r2SCAN + T-matrix and Boltzmann transport predicts that O_{C} in 3C-silicon carbide (F4̄3m) (q = +1, 1 unpaired spin, without phonon-carrier scattering) (remark: this method missed its lab check on dopants that give free carriers; the defect's scattering is probably a little low; leaves out scattering by the defect's spin or reorientation) has a defect concentration for a 10% reduction in lattice thermal conductivity at 300 K of 4e+18 per cm³ and a defect concentration for a 50% reduction in lattice thermal conductivity at 300 K of 1.2e+20 per cm³.